## amorphous phase of ZrO2, one Kr atom, most stable location in one simulation box, center-to-nearest-atom distance in undisturbed glass: 2.1 Å, shortest contact: Kr···O 2.70 Å
PBE0-D3(BJ) on r2SCAN+rVV10 geometries results
remark: not checked against measurements; a learned potential made the glass; bonds of the glass change
solution energy (from the free gas, negative if bound): 1.59 eV

## Mo-O bond breaking by NH3(aq) in MoO3 modeled as a MoO2(OH)-OMoO2OH cluster, 3 additional explicit water molecules, 1 M etchant, pathway in which the metal first binds the incoming group
ωB97M-V/SMD//B3LYP-D4 results
remark: this method missed its lab check; the metal has fewer neighbors than in many solids, so may react far more easily than its film; the metal may hold too few waters; ωB97M-V's barriers on metals are below measured ones; forms with a further bridge, which can be much lower, were left out
Gibbs energy barrier at 25 °C (largest rise from the reactants or any minimum reached first): 66.7 kJ/mol
log10 of the Eyring rate per bond in s⁻¹ (25 °C, 1 mol/L of etchant): 1.1

## substrate-free HfO2 film 5 cation layers thick, cut parallel to the (111) plane of the non-polar Pbcn crystal, Miller indices referred to a 4.9 × 5.7 × 5.2 Å cell, 4 H2O adsorbed per 48 Å² surface cell on each side
one-shot HSE06 on r2SCAN+rVV10 orbitals and geometries results
remark: not checked against measurements; some molecules are loosely bound and turn easily; sensitive to the arrangement of H; the k-mesh can miss a band edge
ionisation energy (face with the higher vacuum level): 8.03 eV
ionisation energy (face with the lower vacuum level): 7.60 eV
electron affinity (face with the higher vacuum level): 1.42 eV
electron affinity (face with the lower vacuum level): 1.00 eV
calculated band gap (counting any surface states): 6.60 eV

## gaseous AlBr3(C2H4), name: tribromo(ethylene)aluminium
binary-encounter-Bethe (BEB) theory on Hartree-Fock orbitals with an ωB97M-V threshold results
remark: not checked against measurements
total electron-impact ionization cross section at 100 eV: 17.9 Å²
total electron-impact ionization cross section at 200 eV: 13.5 Å²
total electron-impact ionization cross section at 500 eV: 7.61 Å²
total electron-impact ionization cross section at 1000 eV: 4.53 Å²

## diamond cubic Si, substitutional Pd atom neighboring a H interstitial, charge 0, C1 symmetry, local vibrational mode: the highest of 2, mainly a stretch of Pd-H
r2SCAN results
remark: the neighbours' giving way would lower it by roughly 2%
anharmonic fundamental wavenumber (along this mode alone): 1612 cm-1
anharmonic first-overtone wavenumber: 3169 cm-1
anharmonic fundamental wavenumber (with D in place of H): 1156 cm-1
anharmonic H/D wavenumber ratio: 1.395
anharmonic change of the wavenumber (from the harmonic one): -3.1 %

## amorphous InGaZnO4 of low density (4.75 g/cm³), O atom (bonded to 3 In and 1 Ga; 2.70 Å from the defect) at an O vacancy (charge +2; the missing O was bonded to 3 In; nearest metals In at 2.2 Å, In at 2.3 Å, In at 2.6 Å, Ga at 3.3 Å and Zn at 3.7 Å)
r2SCAN results
remark: not checked against measurements; a learned potential made the glass; includes a lasting rearrangement of the glass; without the cell's charged background, about 0.2 eV higher per unit of positive charge; with the core hole its sign may differ
initial-state O 1s binding-energy shift (relative to its element's mean in the defect-free film): 0.23 eV
initial-state O 1s binding-energy shift (relative to the same atom without the defect): 0.47 eV

## [Cu(NO3)2(H2O)2]⁻ anion in water, tetrahedral, singlet, ligand bound by 2 O; ligand, in any protonation state: nitrate
B3LYP-D4/C-PCM with no outer waters results
O-H bond length of the most positive H: 0.970 Å
zero-point energy: 208.3 kJ/mol
coordination number of Cu: 4

## elementary step AlF2* → AlF* + F* at the Al/Ni-terminated (110) surface of NiAl
rev-vdW-DF2 results
Al-F distance in the transition state (breaking bond): 2.85 Å
magnitude of the transition state's imaginary frequency (rigid slab): 40 cm-1
net Bader charge on the adsorbate in the transition state: -0.14 e
zero-point correction to the forward barrier: -0.02 eV

## substitutional nitrogen impurity (N_O) in amorphous In-Ga-Zn-O of composition In:Ga:Zn = 10:1:1, average over sites, Fermi energy at the conduction band bottom, with respect to ½N2 and ½O2
DD-PBE0 results
remark: a learned potential made the glass; not checked against measurements, and a related check on crystals missed
formation energy (charge +1): 5.37 eV
formation energy (charge -1): 4.01 eV

## a-SiO2 slab with 4.1 surface OH per nm², reaction Mo(CO)6 → Mo(CO)5* + CO at a full inhibitor layer of (dimethylamino)trimethylsilane (bound by SiMe3(NMe2) + H* → SiC3H9* + C2H7N; 2.8 per nm²), 1.45 nm² supercell
optB88-vdW//r2SCAN+rVV10 results
remark: not checked against measurements; one patch of a glass that a learned potential made; the slab has a lower form
transition-state energy (relative to the separated reactants): 1.37 eV
activation barrier (from the adsorbed state): 2.10 eV
shift of the transition-state energy by the inhibitor (inhibited less uninhibited surface, each at its best site): 1.23 eV
reaction energy (from the separated reactants to the adsorbed products): 0.90 eV
reaction energy (from the separated reactants to the separated products): 0.91 eV

## oxygen interstitial defect in amorphous In-Ga-Zn oxide of metal composition In:Ga:Zn = 1:3:2, site geometry at q = 0: peroxide, O(1)–Ga 1.96 Å, O(1)–Zn 2.13 Å, O(2)–Ga 1.94, 2.19 Å
HSE06 (relaxed in HSE06) results
remark: a learned potential made the glass; not checked against measurements, and a related check on crystals missed; the RPA puts such levels lower in energy; one site in one model
transition level below conduction band (0/-2): 1.07 eV

## the gas-phase dissociative electron attachment e⁻ + SnH2F2 → SnH2F⁻ + F
B2GP-PLYP-D3(BJ)//ωB97X-D3(BJ) results
remark: not checked against measurements
thermochemical threshold energy at 0 K: 2.69 eV

## Si3N4 (amorphous, surface F: 4.3 nm⁻², surface NH: 4.3 nm⁻²), etch step (*N)SiF3 + HF(g) + NH3(g) → *NH + NH3(g) + SiF4(g) (HF breaking the last Si-N back bond, with NH3 as the proton's relay; once the site has reacted with 2 HF), scission of the 1.67 Å bond at the Si with starting bonds Si-F 1.57, 1.58, 1.58 Å and Si-N 1.67 Å, in-plane cell area 1.16 nm²
transition-state theory on RPBE//r2SCAN+rVV10 results
remark: r2SCAN+rVV10 missed its lab check on barriers; its edge-sharing tetrahedra may be unusually reactive; one patch of a glass that a learned potential made; one site of one small amorphous model; the products lie above the transition state; the surface is metastable, as it has a lower form
log10 of the rate constant of crossing the barrier in s⁻¹ (from the adsorbed state, 25 °C): -3.5
log10 of the rate constant of crossing the barrier in s⁻¹ (from the adsorbed state, 250 °C): 2.7
log10 of the rate constant of crossing the barrier in s⁻¹ (from the adsorbed state, 600 °C): 6.0

## aqueous equilibrium [SiO(OH)3]⁻ + C6H6O3 ⇌ [Si(C6H5O3)(OH)4]⁻, ligand, in any protonation state: maltolate
PBE0-D3(BJ)/SMD//B3LYP-D4 with 12 explicit outer waters results
remark: not checked against measurements, and ωB97M-V/SMD's mean absolute error on binding constants is 1.8 log units
log10 of the equilibrium constant at 25 °C: -5.0

## near-interface trivalent silicon (two Si back bonds, one O back bond), SiO2 on Si(001), 1.2 Å into the Si from interface 1, total charge 0, reaction: Si• + HF → Si-F + H
r2SCAN results
remark: one path at one site in one model; the released atom ends up bonded, not free; more than one step, with one saddle converged; only H's modes are counted, with one too many at the saddle; not checked against measurements
zero-point correction to the forward barrier (with hydrogen): -0.203 eV
zero-point correction to the forward barrier (with deuterium): -0.144 eV
zero-point correction to the reverse barrier (with hydrogen): -0.104 eV
zero-point correction to the reverse barrier (with deuterium): -0.073 eV
zero-point correction to the reaction energy (with hydrogen): -0.099 eV
zero-point correction to the reaction energy (with deuterium): -0.070 eV

## amorphous In-Ga-Zn oxide (In:Ga:Zn = 3:2:1), O atom (bonded to 1 In, 2 Ga and 1 Zn; to 2 Ga and 1 Zn without the defect; 3.49 Å from the defect) at an O vacancy (charge +2; the missing O was bonded to 2 In, 1 Ga and 1 Zn; nearest metals Zn at 2.5 Å, In at 2.8 Å, Ga at 2.8 Å, In at 3.3 Å and In at 3.5 Å)
r2SCAN results
remark: not checked against measurements; a learned potential made the glass; includes a lasting rearrangement of the glass; without the cell's charged background, about 0.2 eV higher per unit of positive charge; with the core hole its sign may differ
initial-state O 1s binding-energy shift (relative to its element's mean in the defect-free film): 0.45 eV
initial-state O 1s binding-energy shift (relative to the same atom without the defect): 0.29 eV